| formula | system | theory | shortest adsorbate-to-substrate C–Ru bond distance [Å] | longest intra-adsorbate C-H bond length [Å] | C–C bond length in the adsorbate [Å] | C–O bond length in the adsorbate [Å] | O–H bond length in the adsorbate [Å] |
|---|---|---|---|---|---|---|---|
| CH2CH2OH adsorbed on Ru(0001) precovered with 3.1 Me-amd per nm² | 1.59 nm² cell, Me-amd: N,N'-dimethylacetamidinate | rev-vdW-DF2 | 2.15 | 1.14 | 1.54 | 1.42 | 1.00 |